Calculated properties

one Ne atom on free-standing pristine monolayer 1T-PtSe2 was studied in r2SCAN+rVV10 (remark: r2SCAN+rVV10 missed its lab check on the few such cases measured; bonds of the sheet break open; may not be converged), where its E_TS − E_sheet − E_gas for permeation equals 5.59 eV and its energy barrier E_b for crossing the membrane from the physisorption well equals 5.64 eV.

The reaction Si-H + H2 → Si-H + H2 of one molecule with one Si-H bond in hydrogenated amorphous silicon nitride (SiN:H) with 20% H (modelled as Si44N62H26) (at one 1.49 Å bond picked for a low transition state, with the attacked Si bonded to 1 H and 3 N, and the leaving H to 1 Si) was studied in PBE0-D3(BJ) on r2SCAN+rVV10 geometries (remark: the same calculation in r2SCAN+rVV10 missed its lab check on reaction energies; the glass is a bond-switching model; an exchange, so it measures only a rearrangement of the glass), where its energy of reaction (referenced to the free gas and pristine glass, with the byproduct desorbed to the gas phase, negative when favorable) equals 0.00 eV.

the gas-phase dissociation F2 → F + F (parent molecule: fluorine) was studied in CCSD(T)//ωB97X-D3(BJ) (remark: not checked against measurements), where its ΔE_diss(0 K) equals 1.52 eV.

Within optB88-vdW//rev-vdW-DF2, the reaction Hf(HN(CH3)2)(NH)* → Hf(NH)* + HN(CH3)2* on Hf/N-terminated HfN(100) (remark: this method puts whole depositions too far uphill; the program warned about an electronic state) is found to have a reaction energy at infinite separation of the adsorbed species of 0.05 eV.

Within RPBE on r2SCAN geometries, Ru diffusion via vacancies in tetragonal TiAlN2 (space group I4_1/amd) (alloy with ordered site occupancy, diffusing atom at a N lattice site, forming a pair with a missing N atom) (remark: the same calculation in r2SCAN missed its lab check; a lower path may be missing) is found to have a diffusion activation energy at constant vacancy concentration of 2.18 eV.

Within TASK on r2SCAN geometries, the Fd-3m silicon host with lead impurities at 3.12% occupancy of the Si site (1.5×10²¹ cm⁻³) (neutral dopants on a regular lattice, r2SCAN cell of the dopant-free crystal, SOC off) (remark: the same calculation in HSE06 missed its lab check; other states lie between the host-like edges) is found to have a computed Δ(E_C − E_V) on doping for the host-like band edges of -0.139 eV.

the reaction CH2NH2* → CH2* + NH2* on Si-terminated IrSi(011) (axes b < a < c) was studied in r2SCAN+rVV10//rev-vdW-DF2 (remark: not checked against measurements), where its reaction energy at infinite separation of the adsorbed species equals -0.58 eV.

Within DFT-HSE06, O vacancy decorated with 2 H atoms near the amorphous HfO2/amorphous InGaZn4O7 interface (in the amorphous HfO2, 0.2 Å away from interface 1) (remark: one site in one model; the defect moves or rebonds away from this site; a lower structure may be missing; the passivant doesn't stay bonded at the defect; not checked against measurements) is found to have a total energy gain from adding 2 free H atoms, with the Fermi level at the top of the valence band of amorphous InGaZn4O7 of 10.48 eV, an energy released on binding 2 free H atoms, for E_F at mid-gap of amorphous InGaZn4O7 of 8.01 eV and an energy required to remove 2 H as free atoms, with E_F at the CBM of amorphous InGaZn4O7 of 5.54 eV.

Within transition-state theory on r2SCAN+rVV10, the reaction H* + H* → H2(g) (recombinative desorption) at neighbouring atoms of two dimers in one row (Si-H and Si-H) on H-covered Si(001)-2×1, calculated in a cell of four dimers (A = 1.18 nm² per surface cell) (remark: this method missed its lab check on barriers) is found to have a log₁₀ of the first-order rate constant for barrier crossing at 400 °C, in s⁻¹ of -3.1, a log₁₀ of the first-order rate constant for barrier crossing at 600 °C, in s⁻¹ of 0.8, a log₁₀ of the first-order rate constant for barrier crossing at 800 °C, in s⁻¹ of 3.3 and a log₁₀ of the first-order rate constant for barrier crossing at 1000 °C, in s⁻¹ of 5.1.

Within rev-vdW-DF2//r2SCAN+rVV10, the etch step (*O)2Si(OH)2 + H2O(g) → (*O)Si(OH)3 + *OH (H2O breaking the Si-O back bond, with a neighbouring group of the surface as the proton's relay) on hydroxylated α-quartz SiO2(0001) (9.7 geminal silanols/nm²) (simulation cell of 1.44 nm²) (remark: not checked against measurements) is found to have an energy change on adsorption of the intact reactant (negative if bound) of -0.52 eV, an E_rxn (product minus isolated reactants) of 0.95 eV and a net energy change from non-interacting reactants to product at the preferred site among those tested of 0.15 eV.

Within PBEsol on r2SCAN+rVV10 geometries, a T-phase (P42/nmc) HfO2 (101) film with 6 layers of metal ions and vacuum on both sides (indexed on a 3.6 × 3.6 × 5.2 Å cell, 1×2 cell, bare, doped with 2 La for Hf and 1 O vacancy per 89 Å² cell, dopants in the second cation layer) (remark: not checked against measurements; the doped film is only metastable) is found to have a La doping energy ΔE with uptake of La2O3 (hexagonal) and release of HfO2 (monoclinic) of -0.571 eV per La and a Δ(E_vac,near − E_vac,far) on doping (faces near to and far from the dopants) of -0.10 eV.

Within ωB97M-V/SMD//B3LYP-D4 with no outer waters, the aqueous conversion of [Ru(NH2OH)2(H2O)4]³⁺ (octahedral, doublet, ligand bound by 1 O on N and 1 amine N, protonated at O on N and amine N) to [Ru(NH2OH)2(H2O)4]³⁺ (octahedral, doublet, ligand bound by 2 amine N, protonated at O on N ×2) (ligand, in any protonation state: hydroxylamine) (remark: not checked against measurements) is found to have a standard Gibbs free energy change at 25 °C of 4.3 kJ mol⁻¹.

Within DFT-r2SCAN, Cl interstitial in low-density amorphous InGaZnO4 (4.75 g/cm³) (vs. ½Cl2, Fermi level set to the CB edge, relaxed site structure for q = -1: twofold-coordinated chloride, r(Cl–Zn) = 2.60 Å and r(Cl–In) = 2.65 Å) (remark: a learned potential made the glass; not checked against measurements; one site in one model) is found to have an E^f (q = -1) of -1.51 eV.

Within harmonic transition-state theory on optB88-vdW//rev-vdW-DF2, SiI2CH2CHCH2* ⟶ SiICH2CHCH2* + I* at the Si-terminated (011) facet of PtSi (lattice constants b < a < c) (remark: the same calculation in rev-vdW-DF2 missed its lab check on barriers) is found to have a log10 of the rate constant of the forward reaction in s⁻¹ at 200 °C of 11.0, a log10 of the rate constant of the forward reaction in s⁻¹ at 300 °C of 11.3, a log10 of the rate constant of the forward reaction in s⁻¹ at 400 °C of 11.6 and a log10(k_rev/s⁻¹) at 300 °C, per site at unit coverages of 7.9.

gaseous 1,4-C6H4(NH2)2 (name: 1,4-diaminobenzene) was studied in PBE0-D3(BJ)//ωB97X-D3(BJ), where its IE_v equals 7.01 eV and its adiabatic ionization energy equals 6.48 eV.

Within RPBE//rev-vdW-DF2, the reaction Rh(C2H4)2(Cp)* + O* → Rh(C2H4)2* + cyclo[CH(O)CHCHCHCH]* on Rh(111) (remark: this method puts whole depositions too far uphill) is found to have a reaction energy at infinite separation of the adsorbed species of -0.31 eV.

Within ωB97M-V//ωB97X-D3(BJ), the gas-phase dissociative ionization e⁻ + ZnH(NHtBu) → ZnH⁺ + NHtBu + 2 e⁻ (remark: not checked against measurements) is found to have an E_th (thermochemical, 0 K) of 11.18 eV.

Within DFT-HSE06, the NH-decorated oxygen vacancy close to the a-SiO2/a-InGaZnO4 interface in model 2 (in the amorphous SiO2, 1.7 Å away from interface 1) (remark: one site in one model; includes a wider rearrangement of the stack; the passivant doesn't stay bonded at the defect; not checked against measurements) is found to have an E_b vs. free NH radical (E_F = E_VBM of a-InGaZnO4, positive if bound) of 4.48 eV.

InGaZnO4 (R3m) containing 3.1×10²¹ cm⁻³ of Sb_Ga defects (25% of Ga sites) (Ga/Zn layer-ordered crystal, periodic neutral dopants, pristine r2SCAN cell, no SOC) was studied in DFT-r2SCAN (remark: not checked against measurements), where its computed mean energy of the in-gap impurity band above the valence band maximum equals 1.56 eV, its computed lower edge of the impurity band (IB) in the bandgap relative to E_V equals 0.54 eV, its computed high-energy edge of the impurity band in the forbidden gap, measured from the top of the valence band equals 1.85 eV, its electron occupancy of the impurity band in the bandgap equals 100 %, its Sb site-projected character of the impurity band (IB) within the bandgap equals 30 % and its in-gap IB weight on the NN atoms of Sb equals 53 %.

Within DFT-HSE06, C on O's site in bixbyite In2O3 (space group Ia-3) (charge +4, C relaxed off the site, like an interstitial beside a vacancy) (remark: rough, as an atom is too loosely held to be harmonic) is found to have a radial force constant for the 5th shortest C–In contact (counting In atoms neighbouring C or its unrelaxed site) of 0.2 eV/Å².

Within ωB97M-V//ωB97X-D3(BJ), the gas-phase reaction HfCpCl3 + cyclo[NHSiH2NHSiH2] → Hf(cyclo[NSiH2NHSiH2])CpCl2 + HCl (second reactant: a molecular model of a silazane ring of two Si; surface modeled: silicon nitride) is found to have an Eckart κ(T) for the highest transition state at T = 100 °C of 1, an Eckart κ(T) for the highest transition state at T = 200 °C of 1, an Eckart κ(T) for the highest transition state at T = 300 °C of 1 and an Eckart κ(T) for the highest transition state at T = 400 °C of 1.

A Si interstitial in 4H-silicon carbide (space group P6_3mc) (M_tot = 0 μ_B at q = +4, M_tot = 1 μ_B at q = +3, metastable state at q = +3) was studied in HISS (remark: one charge is never the lowest (negative U); an unsure charge correction), where its mass-weighted lattice relaxation ΔQ between the +4 and +3 charge states equals 0.69 amu^½ Å and its maximum atomic displacement between charge states +4 and +3 equals 0.06 Å.

Within DFT-r2SCAN, Al0.75Sc0.25N (wurtzite), La content 16.7% of cation sites ((0001) thin film under +2% biaxial strain, one quasirandom Al28Sc12La8N48 supercell) (remark: not checked against measurements) is found to have an ε_11^S (static, ⊥ c) of 13.41 and an ε_33^S (static) of 17.28.

Within transition-state theory on RPBE with r2SCAN+rVV10's prefactor, a single Mo adatom at a close-packed step, with Ru in every second site of its edge, of Mo(110) (remark: the same calculation in r2SCAN+rVV10 missed its lab check on barriers; the added element's arrangement is assumed) is found to have a single-path hop rate of a step-attached adatom along the step foot at 25 °C of 19 s⁻¹, a single-path hop rate of a step-attached adatom along the step foot at 100 °C of 3200 s⁻¹, a single-path hop rate of a step-attached adatom along the step foot at 250 °C of 1.1e+06 s⁻¹ and a single-path hop rate of a step-attached adatom along the step foot at 400 °C of 2.8e+07 s⁻¹.